HfNi4Al3 (P4/mmm, no. 123)
functional: r2SCAN
electronic density of states near the Fermi level (within about 0.4 eV): 0.501 states/eV per atom